DFT results

| Compound | Symmetry | Theory | Result |
|---|---|---|---|
| CoPt12Sn3 | P4/mmm | r2SCAN | Co 3d PDOS at EF (states/eV/Co atom) 0.46; Pt 5d PDOS at EF (states/eV/Pt atom) 0.54; Sn 5s PDOS at EF (states/eV/Sn atom) 0.023; Sn 5p PDOS at EF (states/eV/Sn atom) 0.068 |
| In2IrSc8 | Immm | r2SCAN | Sc 3d PDOS at EF (states/eV/Sc atom) 0.77; Ir 5d PDOS at EF (states/eV/Ir atom) 0.11; In 5s PDOS at EF (states/eV/In atom) 0.009; In 5p PDOS at EF (states/eV/In atom) 0.15 |
| GaSiZr2 | Amm2 | r2SCAN | Zr 4d PDOS at EF (states/eV/Zr atom) 0.71; Ga 4s PDOS at EF (states/eV/Ga atom) 0.005; Ga 4p PDOS at EF (states/eV/Ga atom) 0.10; Si 3p PDOS at EF (states/eV/Si atom) 0.057 |
| AgK4Pu3S8 | C2/m | r²SCAN+rVV10 | Ag 4d PDOS at EF (states/eV/Ag atom) 0.083; Pu 6d PDOS at EF (states/eV/Pu atom) 0.078; Pu 5f PDOS at EF (states/eV/Pu atom) 2.32; S 3p PDOS at EF (states/eV/S atom) 0.064 |
| Pt2Sc | I4_1/amd | r2SCAN | Sc 3d PDOS at EF (states/eV/Sc atom) 0.28; Pt 5d PDOS at EF (states/eV/Pt atom) 0.24 |
| Ag12Al6Mg | R-3 | r2SCAN | Ag 4d PDOS at EF (states/eV/Ag atom) 0.041; Al 3p PDOS at EF (states/eV/Al atom) 0.33 |
| AgAu2Ba8N | Cmmm | r2SCAN | Ba 5d PDOS at EF (states/eV/Ba atom) 0.91; Ag 4d PDOS at EF (states/eV/Ag atom) 0.024; Au 5d PDOS at EF (states/eV/Au atom) 0.027; N 2p PDOS at EF (states/eV/N atom) 0.19 |
| Rh2TaV | P4/mmm | r2SCAN | Ta 5d PDOS at EF (states/eV/Ta atom) 0.53; V 3d PDOS at EF (states/eV/V atom) 0.83; Rh 4d PDOS at EF (states/eV/Rh atom) 0.25 |